First-principles data

Crystal; Symmetry; Method; Result
potassium lutetium tungstate (KLuW2O8); C2/c; r²SCAN; "mean net atomic charge of K from Bader analysis 0.88 e; mean net atomic charge of Lu from Bader analysis 2.30 e; mean net atomic charge of W from Bader analysis 3.09 e; mean net atomic charge of O from Bader analysis -1.17 e"
Pd6Au2Bi; C2/m; r²SCAN; "mean net atomic charge of Pd from Bader analysis -0.05 e; mean net atomic charge of Au from Bader analysis -0.24 e; mean net atomic charge of Bi from Bader analysis 0.77 e"
Rb2MgSiS4; Fddd; r²SCAN+rVV10; "mean net atomic charge of Rb from Bader analysis 0.85 e; mean net atomic charge of Mg from Bader analysis 1.66 e; mean net atomic charge of Si from Bader analysis 2.67 e; mean net atomic charge of S from Bader analysis -1.51 e"
Y3Al2Ge4; C2/m; r²SCAN; "mean net atomic charge of Y from Bader analysis 1.64 e; mean net atomic charge of Al from Bader analysis 1.49 e; mean net atomic charge of Ge from Bader analysis -1.98 e"
CoPt12Sn3; P4/mmm; r²SCAN; "mean net atomic charge of Co from Bader analysis 0.82 e; mean net atomic charge of Pt from Bader analysis -0.38 e; mean net atomic charge of Sn from Bader analysis 1.24 e"
NiCr2Te6; P-31m; r²SCAN+rVV10; "mean net atomic charge of Ni from Bader analysis 0.14 e; mean net atomic charge of Cr from Bader analysis 0.92 e; mean net atomic charge of Te from Bader analysis -0.33 e"
VCo5Al4; P4/mmm; r²SCAN; "mean net atomic charge of V from Bader analysis 0.99 e; mean net atomic charge of Co from Bader analysis -1.76 e; mean net atomic charge of Al from Bader analysis 1.95 e"
Pu(SO4)(TeO3); P21/c; r²SCAN+rVV10; "mean net atomic charge of Pu from Bader analysis 2.62 e; mean net atomic charge of Te from Bader analysis 2.47 e; mean net atomic charge of S from Bader analysis 4.07 e; mean net atomic charge of O from Bader analysis -1.31 e"
Cu2Zn; Cmcm; r²SCAN; "mean net atomic charge of Cu from Bader analysis -0.10 e; mean net atomic charge of Zn from Bader analysis 0.19 e"
Hf2Cu2Zn; P4/mbm; r²SCAN; "mean net atomic charge of Hf from Bader analysis 1.55 e; mean net atomic charge of Cu from Bader analysis -1.31 e; mean net atomic charge of Zn from Bader analysis -0.48 e"
PaHSeBr; R3m; r²SCAN+rVV10; "mean net atomic charge of Pa from Bader analysis 2.11 e; mean net atomic charge of H from Bader analysis -0.57 e; mean net atomic charge of Se from Bader analysis -0.94 e; mean net atomic charge of Br from Bader analysis -0.60 e"
K3Al2Sb3; Cmcm; r²SCAN+rVV10; "mean net atomic charge of K from Bader analysis 0.77 e; mean net atomic charge of Al from Bader analysis 1.61 e; mean net atomic charge of Sb from Bader analysis -1.84 e"
Ba3Sr3Sb2N2; P63/mmc; r²SCAN+rVV10; "mean net atomic charge of Ba from Bader analysis 1.21 e; mean net atomic charge of Sr from Bader analysis 1.39 e; mean net atomic charge of Sb from Bader analysis -2.00 e; mean net atomic charge of N from Bader analysis -1.91 e"
Sr12Ag6Al; Im-3; r²SCAN; "mean net atomic charge of Sr from Bader analysis 1.10 e; mean net atomic charge of Ag from Bader analysis -1.55 e; mean net atomic charge of Al from Bader analysis -2.84 e"
rock salt scandium nitride; Fm-3m; r²SCAN; "mean net atomic charge of Sc from Bader analysis 1.88 e; mean net atomic charge of N from Bader analysis -1.88 e"
V2FeNi9; P4/mmm; r²SCAN; "mean net atomic charge of V from Bader analysis 1.15 e; mean net atomic charge of Fe from Bader analysis 0.55 e; mean net atomic charge of Ni from Bader analysis -0.32 e"
C18H16CoN6O2S2; P-1; r²SCAN+rVV10; "mean net atomic charge of Co from Bader analysis 1.44 e; mean net atomic charge of C from Bader analysis 0.41 e; mean net atomic charge of O from Bader analysis -1.24 e; mean net atomic charge of N from Bader analysis -1.36 e; mean net atomic charge of H from Bader analysis 0.09 e; mean net atomic charge of S from Bader analysis 0.20 e"
K2Co(HPO3)2·2H2O; C2/m; r²SCAN+U; "mean net atomic charge of K from Bader analysis 0.88 e; mean net atomic charge of Co from Bader analysis 1.48 e; mean net atomic charge of H from Bader analysis 0.21 e; mean net atomic charge of P from Bader analysis 3.67 e; mean net atomic charge of O from Bader analysis -1.48 e"
LaY2Ni9; R-3m; r²SCAN; "mean net atomic charge of La from Bader analysis 1.37 e; mean net atomic charge of Y from Bader analysis 1.53 e; mean net atomic charge of Ni from Bader analysis -0.49 e"
LaY4As5; C2/m; r²SCAN+rVV10; "mean net atomic charge of La from Bader analysis 1.65 e; mean net atomic charge of Y from Bader analysis 1.83 e; mean net atomic charge of As from Bader analysis -1.79 e"
C24H32O5; P1; r²SCAN+rVV10; "mean net atomic charge of C from Bader analysis 0.17 e; mean net atomic charge of H from Bader analysis 0.06 e; mean net atomic charge of O from Bader analysis -1.16 e"
CeYS2F2; P4mm; r²SCAN; "mean net atomic charge of Ce from Bader analysis 2.04 e; mean net atomic charge of Y from Bader analysis 2.19 e; mean net atomic charge of S from Bader analysis -1.28 e; mean net atomic charge of F from Bader analysis -0.84 e"
CaRh6Bi4; P-6m2; r²SCAN; "mean net atomic charge of Ca from Bader analysis 1.41 e; mean net atomic charge of Rh from Bader analysis -0.42 e; mean net atomic charge of Bi from Bader analysis 0.28 e"
Ce2RhIr; P21/m; r²SCAN; "mean net atomic charge of Ce from Bader analysis 1.33 e; mean net atomic charge of Rh from Bader analysis -1.16 e; mean net atomic charge of Ir from Bader analysis -1.50 e"